First-principles data

crystal; symmetry; method; remark; energy relative to the composition-weighted average of Ni₂AuZn and Ni₂InZn in their I4/mmm forms [meV per atom]
Ni8InAu3Zn4; Immm; PET-OMat-S (machine-learned potential); doubtful: the cell and its end members may not have kept one structure; -8.086